ωB97M-V//ωB97X-D3(BJ) predicts that the gas-phase dissociative electron attachment e⁻ + ZnCl(OH) → Zn(OH) + Cl⁻ (remark: not checked against measurements) has a thermochemical threshold at 0 K of 0.92 eV. r2SCAN meta-GGA predicts that Mg-substituted wurtzite ZnO (25% of all cation sites) with neighboring c-plane cation layers filled one by one (stress-free conditions, Zn$_{36}$Mg$_{12}$O$_{48}$ computational cell, concerted polarization reversal of the whole cell via the layered hexagonal geometry) (remark: the same calculation in r2SCAN+rVV10 missed its lab check; real films switch at far lower fields) has a forward intrinsic coercive field (maximum-slope estimate from the switching path) of 15.2 MV/cm and a homogeneous-switching coercive field from the path's steepest slope, backward of 15.2 MV/cm. rev-vdW-DF2//r²SCAN+rVV10 gives initially bare β-Si3N4(10-10), after replacing 2 N by 3 O at 3.0 places per nm² (1.32 nm² cell) (remark: a rebuilt layer, which a real surface needn't reach; this coverage is unstable against its neighbours, or a lower structure was missed) a ΔE$_{vac}$ vs. the unmodified surface (referenced to the potential deep in the slab) of -0.22 eV. r2SCAN meta-GGA gives an O atom (of a hydroxyl; neighbours In at 2.10 Å (which has 5 O), In at 2.15 Å (6 O); H at 0.979 Å; 0.98 Å from the defect) at interstitial H (charge -1; as a hydroxyl; nearest metals Ga at 2.5 Å, In at 2.6 Å, Ga at 2.7 Å, In at 2.7 Å and In at 3.5 Å) in amorphous In-Ga-O with In:Ga = 1:2 (remark: not checked against measurements; a learned potential made the glass; metals trap two of the electrons, and in HSE06 such forms are almost never as stable as charge +1; includes a lasting rearrangement of the glass; without the cell's charged background, about 0.2 eV higher per unit of positive charge; with the core hole its sign may differ) an O 1s binding energy shift in the initial-state approximation, relative to the O mean in the pristine film of -0.06 eV and an initial-state O 1s core-level shift (CLS) from the same atom's binding energy in the pristine structure of 0.76 eV. RPBE//rev-vdW-DF2 gives the reaction Mo((CH3)3CN)2Cl* + AlH3Cl* → MoH((CH3)3CN)2Cl* + AlH2Cl* on Mo(110) (remark: this method puts whole depositions too far uphill; a bond is so stretched that an adsorbate may be little more than its pieces; a ligand is bound by another atom than usual) a Δ$_{r}$E for separately adsorbed species of -0.64 eV. transition-state theory on HSE06-D3(BJ)//r²SCAN+rVV10 predicts that the reaction O-H* + Hf(NEtMe)4 → O-Hf(NEtMe)3* + HNEtMe (Hf(NEtMe)4 = tetrakis(ethylmethylamido)hafnium) at a full inhibitor layer of trimethoxy(propyl)silane (bound by Si(nPr)(OMe)3 + H* → SiC5H13O2* + CH4O; 2.8 per nm²), less one molecule per cell, on a-SiO$_{2}$ slab with 4.1 surface OH per nm² (A = 1.45 nm², P = 10 Pa) (remark: not checked against measurements; from a constrained structure, not a true saddle; one patch of a glass that a learned potential made; the slab has a lower form; with estimated vibrations) has a base-10 logarithm of the reverse rate coefficient in s⁻¹ at 250 °C of 6.6 and a log10 of the probability of reaction per gas-surface collision at 250 °C of -4.3. r²SCAN with semicore states predicts that an O atom (bonded to 4 In at 2.08 to 2.28 Å) in amorphous In-Ga-O with In:Ga = 3:1 (pristine structure from quench run 1) (remark: such values missed their lab check; a learned potential made the glass) has a ¹⁷O quadrupole coupling C_Q (eQV_zz/h) of 1.62 MHz. ωB97M-V//ωB97X-D3(BJ) predicts that gaseous Ag(N2)⁻ (anion of: (dinitrogen)silver) has a ground-state spin multiplicity (2S + 1) of 1. HSE06 ΔSCF on r²SCAN geometries gives an In atom (with a share of the trapped electrons; neighbours O at 2.12, 2.16, 2.20 and 2.24 Å; nearest metal In at 2.87 Å; 2.98 Å from the defect) at interstitial H (charge -1; as a hydroxyl; nearest metals In at 2.7 Å, In at 2.7 Å, Ga at 2.9 Å, In at 3.0 Å and In at 3.0 Å) in amorphous In-Ga-O with In:Ga = 1:1 (remark: not checked against measurements; a learned potential made the glass; metals trap two of the electrons, and in HSE06 such forms are almost never as stable as charge +1; without the cell's charged background, about 0.2 eV higher per unit of positive charge) an In 3d binding energy relative to the average for indium in the defect-free film of -0.56 eV. B2GP-PLYP-D3(BJ)//ωB97X-D3(BJ) gives the gas-phase dissociative electron attachment e⁻ + Au(CNMe) → Au⁻ + CNMe (CNMe: methyl isocyanide) (remark: not checked against measurements) a thermochemical threshold at 0 K of -1.12 eV. PBE0-D3(BJ) predicts that the gas-phase reaction MoCl4(NMe2) → MoCl4 + NMe2 has a d(Mo-N) to the leaving ligand in the reactant of 1.850 Å, a sum of Wiberg-Mayer bond orders to the leaving ligand of 1.34, a relaxed force constant of the breaking bond of 455 N/m, a Bader charge of the leaving ligand in the reactant of -0.07 e and a ΔE$_{elec}$ for dissociation into unrelaxed fragments of 364 kJ mol⁻¹. GGA-PBEsol predicts that the magnesium palladium phosphide MgPd$_{5}$P in P4/mmm, #123 (remark: not checked against measurements) has a (ħω_p,a)² of 14.2 eV² and a c-axis Drude plasma energy squared of 21.0 eV². optB88-vdW//r²SCAN+rVV10 gives the reaction HfCp(NMe2)3 → Hf(C5H5)(NMe2)2* + NMe2* (HfCp(NMe2)3 = (cyclopentadienyl)tris(dimethylamido)hafnium) at a full inhibitor layer of trichloro(propyl)silane (bound by Si(nPr)Cl3 → SiC3H7Cl2* + Cl*; 2.0 per nm²) on clean (111) facet of Cu (1.48 nm² periodic slab model) (remark: not checked against measurements; a product has no bond to the surface, and might desorb; other bonds change too; the inhibitors move aside, over an unknown barrier) a ΔE, separated reactants → adsorbed products of -0.49 eV. LAK on r²SCAN geometries predicts that an O atom (bonded to 1 In, 1 Ga and 1 Zn; 3.91 Å from the defect) at interstitial H (charge -1; as a hydroxyl; nearest metals Ga at 2.3 Å, Zn at 2.5 Å, Zn at 2.6 Å, In at 3.0 Å and Zn at 3.1 Å) in amorphous InGaZnO$_{4}$ quenched at 3 K/ps (remark: such values missed their lab check; a learned potential made the glass; it may ionize in a larger cell; metals trap two of the electrons, and in HSE06 such forms are almost never as stable as charge +1) has a ¹⁷O quadrupole coupling C_Q (eQV_zz/h) of 5.18 MHz. HSE06 on r²SCAN+rVV10 geometries gives tetragonal (P42/nmc) HfO2 with Pb on 3.12% of the cation sites and compensating vacancies on 1.56% of the O sites (stress-free, one quasi-random Hf31PbO63 cell) (remark: not checked against measurements; the tetragonal cell is distorted, and is tetragonal only on average) an offset of the highest occupied level from that of the polar Pca2_1 phase, aligned at the anions of 0.02 eV and a CBM relative to the polar Pca21 phase's CBM, anion-aligned of 0.77 eV. r²SCAN+rVV10//rev-vdW-DF2 predicts that the reaction CCCCC* → CCCC* + C* on Si-terminated Mo3Si(110) (remark: not checked against measurements) has a Δ$_{r}$E for separately adsorbed species of 1.08 eV. HSE06 on r²SCAN geometries predicts that an H atom (neighbours Zn at 1.64 Å (which has 3 O), Zn at 1.73 Å (3 O); nearest O at 2.58 and 2.68 Å) at an O vacancy holding one H (charge 0; as H on metal; the missing O was bonded to 1 In and 3 Zn; nearest metals In at 1.9 Å, Zn at 1.9 Å, In at 2.4 Å, In at 2.6 Å and Zn at 3.2 Å) in amorphous In-Zn-O with In:Zn = 1:2 (remark: a learned potential made the glass; it may ionize in a larger cell; this form is never the stable one in HSE06) has a s-orbital spin population in the atom's PAW sphere of 0.002 electrons. HSE06 hybrid DFT predicts that CaPd$_{5}$ intermetallic in P6/mmm, #191 (at the r2SCAN equilibrium geometry) has a ρλ along the a axis at constant λ of 13.2 ×10⁻¹⁶ Ω m², a resistivity–mean free path product for transport along c, constant-λ approximation of 7.14 ×10⁻¹⁶ Ω m² and a product of bulk resistivity and electron mean free path ρ$_{0λ}$ (constant λ, conductivity averaged over directions) of 10.3 ×10⁻¹⁶ Ω m². detailed balance with unit sticking on rev-vdW-DF2 predicts that Ni(CO)$_{4}$ adsorbed on the (111) facet of NiSi$_{2}$ with Si as the terminating layer (remark: this method missed its lab check on binding energies) has a log₁₀ of the desorption rate coefficient in s⁻¹ at 200 °C of 12.7, a log₁₀ of the desorption rate coefficient in s⁻¹ at 300 °C of 13.2 and a log₁₀ of the desorption rate coefficient in s⁻¹ at 400 °C of 13.5. HSE06 ΔSCF predicts that an O atom (bonded to 2 Si at 1.62 to 1.67 Å with an angle of 129°; 5.1 Å from the defect's centre; 0.8 Å into the amorphous SiO2 from the interface) at interstitial H (charge -1; 0.7 Å into the amorphous SiO2 from the interface) in a stack of SiO$_{2}$ on strained Si$_{0.75}$Ge$_{0.25}$(001) lattice-matched in plane to Si (remark: atoms' shifts narrowly missed their lab check; one small model of the interface; the alloy is an ordered stand-in) has an O 1s core-level shift relative to the same atom in the defect-free structure of -0.45 eV. ωB97M-V//ωB97X-D3(BJ) predicts that the gas-phase EI fragmentation pathway Ga(SiH$_{3}$)$_{2}$ + e⁻ → [Ga(SiH$_{3}$)]⁺ + SiH$_{3}$ + 2e⁻ (remark: not checked against measurements) has a thermochemical threshold at 0 K of 8.82 eV. RPBE//rev-vdW-DF2 predicts that the elementary step SiH$_{3}$I* → SiH$_{2}$I* + H* on the Ru/Si-terminated (110) surface of RuSi in the CsCl structure type (remark: not checked against measurements; a pose with a barely broken bond is lower) has a Δ$_{r}$E for separately adsorbed species of 0.02 eV. r²SCAN+rVV10 gives a Pca2_1 Hf$_{0.5}$Zr$_{0.5}$O$_{2}$ (101) slab in vacuum (8 cation layers) (2 H$_{2}$O adsorbed for every 37 Å² of each face, alternately stacked Hf and Zr planes, polar direction parallel to c) (remark: this method missed its lab check; includes the effect of the field from its faces' net charge; it may have no barrier to the lower form; only metastable) a total-energy change on adsorption per H$_{2}$O added to the pristine slab (negative if stabilizing) of -1.830 eV. r2SCAN meta-GGA predicts that an isolated 0.78 nm thick (111) slab of RuAl intermetallic in Pm$\bar{3}$m, #221 (9 atomic planes, Al termination on each side, ordered H adsorption on the top surface at 6.5 atoms nm⁻²) (remark: this method missed its lab check on elements' work functions) has a (Φ$_{top}$ + Φ$_{bottom}$)/2 of 4.68 eV. r2SCAN meta-GGA predicts that the complex formed by an interstitial H atom and an interstitial H atom in rhombohedral perovskite LaAlO$_{3}$ (ground-state structure at each charge state q) (remark: not checked against measurements) has a transition level ε(0/2+) measured from the VBM of 2.50 eV. LDA on r²SCAN+rVV10 geometries predicts that a free-standing HfO$_{2}$ slab (parent phase: tetragonal P42/nmc, orientation: (110), cation layers: 4) (both surfaces with 2 × (2 F in place of one O) per 26 Å² cell each, indexed to a 3.6 Å × 3.6 Å × 5.2 Å cell) (remark: not checked against measurements) has a bulk energy difference ΔE, parent phase minus monoclinic (P21/c) phase of 114.6 meV per cation. LC-ωPBE-D3(BJ)/SMD//B3LYP-D4 gives SiH$_{2}$(SiH$_{3}$)-Br + OH⁻ (Si-Br cleavage in water, cluster model of halogen-etched Si) (3 additional explicit water molecules, 1 M etchant, direct pathway without adduct formation) (remark: this method missed its lab check; rough, as its top isn't a saddle) a Gibbs energy of activation at 25 °C taken as the largest increase from the reactants or any preceding minimum of 32.5 kJ mol⁻¹ and a log10(k$_{Eyring}$/s⁻¹) per bond at 25 °C with 1 mol/L etchant of 7.1. HSEsol predicts that Mg incorporated on the Al sublattice in theta-Al$_{2}$O$_{3}$ in C2/m, #12 (ground-state structure at each charge state q) (remark: the supercell may bias an open shell's anisotropy; not checked against measurements) has a lowest eigenvalue of the elastic dipole tensor in charge state 0 (positive for lattice expansion) of 4.7 eV, an intermediate principal elastic dipole component, charge 0 (sign convention: positive = expansive) of 8.8 eV and a highest principal component of the elastic dipole tensor, P$_{max}$ (charge state 0, positive for expansion of the host) of 9.2 eV. PBE0-D3(BJ)//ωB97X-D3(BJ) predicts that the pre-reaction complex in the gas-phase reaction of Al(CH$_{3}$)$_{3}$ with Si(OH)(NH$_{2}$)$_{3}$ to give Al(OSi(NH$_{2}$)$_{3}$)(CH$_{3}$)$_{2}$ and CH$_{4}$ (singlet; second reactant: a molecular model of a silanol on nitride; surface modeled: silicon nitride) (remark: not checked against measurements) has an enthalpy at 298 K with respect to the infinitely separated reactants of -111.1 kJ mol⁻¹. r2SCAN meta-GGA gives diffusion of Rh-site W via Rh vacancies in fcc Rh (path: the lowest for long-range travel) (remark: a rival form or path lies close; the same calculation in PBEsol missed its lab check) a pressure derivative of the migration barrier, dE_m/dP of 2.1 Å^3, a minimum ∂E$_{m}$/∂ε$_{biax}$ over orientations, (111) plane, tensile strain positive of -69 meV/%, a dE_m/dε for in-plane biaxial strain, (111) plane (ε > 0 in tension, max. over orientations) of -41 meV/%, a minimum strain derivative of the migration barrier over orientations, uniaxial stress along [100] (tensile strain positive) of -118 meV/% and a highest change in migration barrier per unit tensile strain over all orientations, uniaxial stress along [100] of 37 meV/%. PBEsol ΔSCF on HSE06 geometries predicts that an O atom (bonded to 4 Hf at 2.16 to 2.28 Å; 1.6 Å into the amorphous HfO2 from the interface at the N face (000-1) of GaN) in a stack of HfO2 on GaN(0001) (remark: atoms' shifts narrowly missed their lab check; one small model of the interface) has a ΔE$_{B}$(O 1s) referenced to the average line position inside the a-HfO$_{2}$ layer of 0.42 eV, an initial-state O 1s core-level shift with respect to the average line position inside the a-HfO$_{2}$ of 0.53 eV and a final-state part of the O 1s CLS (vs. a-HfO$_{2}$ interior mean) of -0.11 eV. LAK on r²SCAN geometries gives an O atom (bonded to 3 Ga; 3.96 Å from the defect) at an O vacancy (charge 0; the missing O was bonded to 1 In and 2 Ga; nearest metals Ga at 1.3 Å, Ga at 1.7 Å, In at 2.5 Å, Ga at 3.1 Å and Ga at 3.4 Å) in non-crystalline In–Ga–Zn oxide with [In]:[Ga]:[Zn] = 1:4:1 (remark: such values missed their lab check; a learned potential made the glass) a ¹⁷O quadrupole coupling C_Q (eQV_zz/h) of 4.68 MHz.